First-principles data

[r²SCAN] HfSiO4 in I41/amd, F on O's site next to a vacancy of Hf, charge -1, C1 symmetry, atom: the defect's F, with 1 Si and 1 Hf as neighbours: bond angle θ(Si-F-Hf) = 97 deg